Calculated properties

r2SCAN predicts that cubic Sr<sub>3</sub>PbO<sub>4</sub> [No. 221] has a formation enthalpy of -2.52 eV atom⁻¹.
r2SCAN predicts that tetragonal LaMnGa [No. 129] has a formation enthalpy of -0.47 eV atom⁻¹.
r2SCAN predicts that hexagonal CaMn<sub>3</sub>Fe<sub>3</sub>P<sub>4</sub> [No. 187] has a formation enthalpy of -0.58 eV atom⁻¹.
r2SCAN+rVV10 predicts that hexagonal CsRuO3 [P-6m2] has a formation enthalpy of -1.44 eV atom⁻¹.
r2SCAN predicts that tetragonal RbKHgS<sub>2</sub> [No. 129] has a formation enthalpy of -1.01 eV atom⁻¹.
r2SCAN gives rhombohedral YAl<sub>3</sub>C<sub>3</sub> [No. 160] a formation enthalpy of -0.41 eV atom⁻¹.
PBE+U predicts that monoclinic Li<sub>2</sub>Fe<sub>2</sub>(PO<sub>4</sub>)(P<sub>2</sub>O<sub>7</sub>) [No. 8] has a formation enthalpy of -2.36 eV atom⁻¹.
r2SCAN gives orthorhombic Ca<sub>2</sub>CuZn [No. 38] a formation enthalpy of -0.18 eV atom⁻¹.
r2SCAN gives monoclinic Pd<sub>2</sub>InGa [No. 14] a formation enthalpy of -0.55 eV atom⁻¹.
r2SCAN predicts that ScVO(BO3) [Pnma] has a formation enthalpy of -2.96 eV atom⁻¹.
r2SCAN+rVV10 predicts that orthorhombic Br<sub>2</sub>·H<sub>2</sub>O [No. 63] has a formation enthalpy of -0.57 eV atom⁻¹.
r2SCAN gives CaLaNi10 [Immm] a formation enthalpy of -0.16 eV atom⁻¹.